Simulation summary

| Crystal | Symmetry | System | Method | Remark | Result |
|---|---|---|---|---|---|
| YHfPt4Ga2 | P-6m2 | - | PET-OMat-S (machine-learned potential) | - | enthalpy of formation -1.01 eV per atom |
| orthorhombic V<sub>3</sub>CuAg | Cmcm, no. 63 | - | r2SCAN+SOC | - | enthalpy of formation 0.14 eV per atom |
| tetragonal SrYPb<sub>4</sub> | I-4m2, no. 119 | - | HSE06 | without LO-TO splitting | highest phonon wavenumber at q = 0 (without LO–TO splitting) 126 1/cm |
| monoclinic CdZn<sub>3</sub>Se<sub>2</sub>Te<sub>2</sub> | Cm, no. 8 | biaxially strained by +2.4% in the (001) plane | r2SCAN | - | calculated E<sub>gap</sub> 0.97 eV |